- Si(111) terminated with one H per outermost Si atom, etch step (*Si)GeF3 + F(g) → *Si• + GeF4(g) (F• breaking the last Ge-Si back bond, from the Ge side), 1.15 nm² supercell: r²SCAN+rVV10 ΔE<sub>ZPE</sub> for the reaction, from isolated reactants to isolated products 0.05 eV